Simulation summary

- Ta2W3 (Fmmm), -2% uniaxial strain along [100]: EAM (force field) volume 16.5 Å³ per atom
- Ni5Se8 (C2/m): PET-OMat-S (machine-learned potential) (remark: without LO-TO splitting) highest zone-center phonon 249 cm⁻¹
- ordered Si1.5Ge0.5C (Cm), at 9 GPa: SevenNet-l3i5 (machine-learned potential) volume 12.5 Å³ per atom
- Si2TiV (Cmmm), +3% uniaxial strain along [001]: PBEsol volume 13.4 Å³ per atom